crystal & space group & system & theory & remark & result \\
\hline
cubic Zr-Al-Sn compound Zr$_{6}$AlSn & #200 & neutral Zr monovacancy, 32-atom simulation cell & PBEsol & - & density of states within about 0.4 eV of the Fermi level 1.177 states/eV per atom \\
hexagonal Mo-Al compound MoAl$_{5}$ & #182 & neutral Al monovacancy (site 2 of 3), in the aluminum-rich limit, using a cell of 48 atoms & rev-vdW-DF2 & doubtful: it includes the strain energy of another functional's geometry & formation energy 1.7 eV \\